Simulation summary

| crystal | space group | case | method | remark | ⁹⁹Tc nuclear quadrupole coupling constant (NQCC), eQV_zz/h [MHz] |
|---|---|---|---|---|---|
| wurtzite GaN | P6$_3$mc, No. 186 | Tc replacing Ga, charge +1, spin 1/2, about Cs symmetry, nucleus: Tc with 4 N at 1.92 to 2.01 Å, part of the defect and with the most spin | PBEsol on HSE06 geometries | not checked against measurements | -42.3 |
| InGaZnO4 | P2/m | Tc on Ga's site, Ga and Zn ordered in rows, charge 0, spin 2, about Cs symmetry, nucleus: Tc with 5 O at 2.00 to 2.20 Å, part of the defect and with the most spin | r2SCAN on HSE06 geometries | not checked against measurements | 13.6 |
| diamond (C) | - | substitutional technetium (Tc_C), charge 0, spin 1/2, about D2d symmetry, nucleus: Tc with 12 C at 1.83 to 2.59 Å, part of the defect and with the most spin | r2SCAN on HSE06 geometries | not checked against measurements | -42.4 |
| wurtzite AlN | P6₃mc | technetium atom occupying an aluminum lattice site (Tc_Al), charge -2, spin 2, about Cs symmetry, nucleus: Tc with 4 N at 2.13 to 2.28 Å, part of the defect and with the most spin | PBEsol on HSE06 geometries | not checked against measurements | 32.4 |